First-principles data

| Compound | Space group | System | experiment | Method | Remark | Result |
|---|---|---|---|---|---|---|
| Cr₄AlTe₈ | F-43m | - | - | HSE06 | - | density of states within about 0.4 eV of the Fermi energy 0.262 states/eV per atom; spin polarization ratio near the Fermi energy 29.65 %; largest on-site spin moment 3.401 μ_B |
| SrMgLaIn | P4mm | - | - | SevenNet-0 (machine-learned potential) | - | average volume per atom 32.8 Å³/atom |
| Cs₂CaClI₃(010) slab | Immm | 12.1 Å thick film | - | r²SCAN+D3(BJ) | - | electron affinity χ 1.30 eV |
| ZnInAl10 | C2/m | - | - | MACE-MPA-0 (machine-learned potential) | - | average volume per atom 17.2 Å³/atom |
| PbCdI4 | C2/m | Al substituting for Cd, 1 in 6 | - | r²SCAN+D3(BJ) | - | energy of substitution 1.32 eV |
| Ta₃Mo | C2/m | - | - | N12 | doubtful: it includes the strain energy of another functional's geometry | E_f -0.09 eV/atom |
| Cd₃Hg₂S₃Se₂ | C2 | - | - | Stillinger-Weber (force field) | - | average volume per atom 26.1 Å³/atom |
| Li₃NbO₄ | I-43m | - | a = 8.43 Å (body-centred cubic) | HSE06 | - | lattice parameter along the a axis 8.389 angstrom |
| Mg4CdTe5 | R3m | (11-20) surface, 9.1 Å film | - | SCAN | - | ionization potential 5.93 eV |
| TiTe₄ | - | (110)-oriented film, with a thickness of about 14 Å | - | vdW-DF2 | - | density of states within about 0.2 eV of the Fermi energy 0.298 states/eV per atom |
| GaNbO₄ | Pnc2 | - | - | WC | doubtful: it includes the strain energy of another functional's geometry | E_f -2.41 eV/atom |
| gamma-TeO₂ | - | substitutional Se on the O site (next to 1 Te), site fraction 1/16 | - | HSE06 | - | energy of substitution 2.26 eV |
| MgScRhPt | P-42m | - | - | SCAN | - | density of states within about 0.4 eV of the Fermi energy 0.342 states/eV per atom |
| Y₅AuSe₄(100) slab | I4/m | 9.0 Å thick film | - | r²SCAN | - | mean NN distance 2.797 angstrom; geometric slab thickness excluding atomic radii 8.473 angstrom; closest atom–atom distance 2.737 angstrom |
| CsRbCd2P2 | P-3m1 | - | - | GGA-PBEsol | - | B0 32 GPa |
| FePd₂Ni₆ | C2/m | - | - | GGA-PBEsol | without LO-TO splitting | highest Γ-point phonon frequency 272 cm⁻¹ |
| Zr₂NbVN₄ | P1 | - | - | r²SCAN+rVV10 | - | calculated band gap Eg 0.00 eV |
| NbRh(110) slab | Pmma | 5.1 Å thick film | - | r²SCAN | - | mean NN distance 2.540 angstrom; geometric slab thickness excluding atomic radii 4.154 angstrom; closest atom–atom distance 2.454 angstrom |
| HfPt₂NiSi₄ | Pm | - | - | r²SCAN | - | lattice parameter along the a axis 5.417 angstrom; unit-cell parameter b 3.706 angstrom; c-axis lattice parameter 5.944 angstrom |
| FePtCu₂ | P4mm | - | - | MACE-MPA-0 (machine-learned potential) | - | lowest Γ-point phonon frequency excluding acoustic modes (imaginary reported as negative) 94.52 cm⁻¹ |
| ScZn2Ge | P4/mmm | neutral H interstitial, 32-atom cell, from the pure elements | - | GGA-PBEsol | doubtful | E_f 0.18 eV |
| 1T-VS2 | P-3m1 | - | - | HSE12s | - | largest on-site spin moment 1.277 μ_B |
| Ba2OsHO6 | Cm | - | - | mBEEF | not the ground state | largest on-site spin moment 0.589 μ_B |
| CdCoOS | P4/nmm | - | - | LDA | - | magnetic moment per atom 0.21 μ_B/atom |
| YCd₂BiO₆ | R3 | neutral Cd vacancy defect (site 1 of 2), 40-atom simulation cell | - | r²SCAN | - | calculated largest energy gap near the Fermi level 1.589 eV; calculated energy separation between the highest filled and lowest empty states 0.000 eV |
| Mn₂Ga₂Si(0001) slab | P-3m1 | 10.0 Å thick film | - | r²SCAN+rVV10 | - | magnetic moment per atom 1.00 μ_B/atom |
| MgAg₂GeSe₄ | I-4 | - | - | HSE06 | - | calculated band gap Eg 1.47 eV |
| Sc₂Pt₄AlSi(010) slab | Amm2 | 3.5 Å thick film | - | HSE06 | doubtful | density of states within about 0.2 eV of the Fermi energy 0.439 states/eV per atom |
| Ti₅Pd₃(110) slab | P4/mmm | 10.2 Å thick film | - | N12 | - | density of states within about 0.2 eV of the Fermi energy 1.203 states/eV per atom |
| AgCu₄Bi | F-43m | substitutional Pt on the Ag site, site fraction 1/4 | - | MS-B86bl | doubtful | density of states within about 0.4 eV of the Fermi energy 0.291 states/eV per atom |
| MgHfO₃(10-11) slab | R-3 | 17.5 Å thick film | - | HSEsol | - | electron affinity χ 2.13 eV |
| ScTe | P6₃/mmc | substitutional Se on the Te site (site 2 of 2), site fraction 1/16 | - | LDA | - | energy of substitution -0.62 eV |